DFT results

According to PBEsol, monoclinic Cd5HgS3Se3 (space group #8) (+3% equibiaxial strain in (001)) has a mean electron mass of 0.05 m_e.
At the PBE+D3(BJ) level, monoclinic MgSn5O6 (space group #8) shows a mean electron mass of 0.31 m_e.
At the PBE level, monoclinic GaAlO3 (sheared by +5.4% between the [001] and [010] axes) shows a mean electron mass of 0.32 m_e.
According to AM05, trigonal AgAlS2 (space group #156) (uniaxial strain ε = -1% along [1-100]) (remark: doubtful) has a mean electron mass of 0.38 m_e.
At the rev-vdW-DF2 level, orthorhombic ordered W0.75Mo0.25Se2 (space group #25) (remark: doubtful) shows a mean electron mass of 0.71 m_e.
At the revTPSS level, InAl5N6 (space group Cm) shows a mean electron mass of 0.26 m_e.
According to PBEsol, tetragonal Ca2GaTaO6 (space group #87) (remark: doubtful) has a mean electron mass of 0.82 m_e.
According to PBE+D3(BJ), Ga2AlAs3 (space group P-4m2) (+3% biaxial strain in the (110) plane) has a mean electron mass of 0.04 m_e.